amorphous InGaZnO₄ surface with OH at an areal density of 6.9 nm⁻², surface Ga atom (bonded to 4 O, and to N of the adsorbate; 2.3 Å below the adsorbate-free surface's top heavy atom) beside intact adsorbed aniline, adsorption density 0.86 nm⁻²; r²SCAN ΔSCF on r²SCAN+rVV10 geometries (remark: its lab check passed, but had no case like this; one small patch, and a learned potential made the glass; the surface is metastable, as it has a lower form); Ga 2p3/2 BE shift from the substrate signal 0.47 eV; initial-state term of ΔEB(Ga 2p3/2) relative to the substrate line 0.38 eV; relaxation contribution to the Ga 2p3/2 chemical shift with respect to the substrate peak 0.09 eV
CH₃CH₂O on Mo(110) with 2.7 preadsorbed CH₂CHCH₂ per nm², lateral cell area: 1.12 nm²; optB88-vdW//rev-vdW-DF2 (remark: the same calculation in rev-vdW-DF2 missed its lab check on clean surfaces); E_form (ref. CH₄(g), H₂O(g), H₂(g)) -0.04 eV; change in adsorption energy relative to the clean surface (positive = weaker binding) 0.23 eV
hydrogenated amorphous carbon (a-C:H) with 36% H (modelled as C96H54), reaction C=C + H2O → C(OH)-CH of one molecule with one C=C bond, at one 1.33 Å bond picked as typical, with the attacked C bonded to 3 C, and the double bond's other C to 3 C at angles of 108° and 125° to the bond, in the product; r²SCAN+rVV10 (remark: the glass is a bond-switching model); distance from the attacked C to the double bond's other C 1.53 Å; internuclear distance r between the attacked carbon and the oxygen of the attacking molecule 1.45 Å; O–H distance (O from the molecule, H the transferred atom) 2.11 Å; distance from the double bond's other C to the transferred H 1.07 Å
amorphous mixed oxide of indium, gallium and zinc in the atomic proportions 4:1:1, O atom (bonded to 3 In and 1 Ga; 2.52 Å from the defect) at an O vacancy holding one H (charge -1; as H on metal; the missing O was bonded to 4 In; nearest metals In at 1.8 Å, In at 2.0 Å, In at 2.6 Å, In at 2.8 Å and In at 3.4 Å); HSE06 on r²SCAN geometries (remark: such values missed their lab check; a learned potential made the glass; it may ionize in a larger cell; metals trap two of the electrons, and in HSE06 such forms are almost never as stable as charge +1); ¹⁷O C_Q -1.96 MHz
a-SiO₂ slab with 4.1 surface OH per nm², dimethylbis(methylcyclopentadienyl)hafnium adsorbed on a full inhibitor layer of acetic acid (bound by AcOH + OH* → C2H3O2* + H2O; 3.4 per nm²), less one molecule per cell,, 1.45 nm² periodic slab, gas held at 10 Pa; transition-state theory on ωB97M-V//r²SCAN+rVV10 (remark: not checked against measurements; one patch of a glass that a learned potential made; the slab has a lower form; with estimated vibrations); log10(equilibrium coverage) of the molecularly adsorbed species at 250 °C, as a fraction of sites and with reactions neglected -6.7
dissociation of adsorbed H₂ into 2 adsorbed H atoms on Si/Ti-terminated Ti₅Si₃(0001); RPBE//rev-vdW-DF2 (remark: its magnetic state may differ from rev-vdW-DF2's; the program warned about an electronic state; the saddle is mainly another motion than the bond's breaking); saddle-point energy with respect to the gaseous reactant -0.05 eV
Ga–P oxidation by HO₂⁻(aq) in GaP modeled as the Ga(OH)₂(H₂O)-PH₂ cluster, microsolvated by 3 additional H2O, etchant at 1 M, multistep oxidative route, not the lowest identified; r²SCAN-D4/SMD//B3LYP-D4 (remark: this method missed its lab check; the metal has fewer neighbors than in many solids, so may react far more easily than its film; the metal may hold too few waters; ωB97M-V's barriers on metals are below measured ones); largest free energy barrier at 25 °C measured from the reactants or any preceding minimum 59.2 kJ mol⁻¹
Si–Br bond cleavage in SiH₃-Br by F⁻ in aqueous solution, associative pathway, 3 additional explicit waters, etchant concentration 1 mol/L; ωB97M-V/SMD//B3LYP-D4 (remark: this method missed its lab check); electronic energy of the entrance-channel complex relative to the separated-reactant asymptote -15.3 kJ mol⁻¹; ΔE_elec of the intermediate (adduct) vs. separated reactants -95.8 kJ mol⁻¹; E_elec(PC) rel. to isolated reactants -115.7 kJ mol⁻¹